Calculations on Be in P63/mmc (-1.2% uniaxial strain along [0001]) with PBEsol yield a unit-cell edge length a of 2.254 angstrom, a unit-cell edge length c of 3.521 angstrom, a density of 1.933 g/cm3, a ⟨dNN⟩ of 2.189 angstrom, a shortest center-to-vertex distance in the Be coordination polyhedron of 2.189 angstrom and a longest Be–neighbour distance in the first coordination sphere of 2.254 angstrom. When unstrained Be (P63/mmc) is measured, the density is 1.86 g/cm³ (fiber). When unstrained Be (hcp, P63/mmc) is measured, a = 2.286, c = 3.583 Å (291 K). Calculations on InTi2C in No. 194 with r2SCAN yield an atomic volume of 15.0 Å³ per atom. With PET-OMAD-S (machine-learned potential), we obtain for ZnMgO2 in No. 160 an incompressibility of 129 GPa. With LDA, we obtain for lead metaantimonate in No. 162 (+2% biaxial strain in the (0001) plane) a me* of 0.43 mₑ.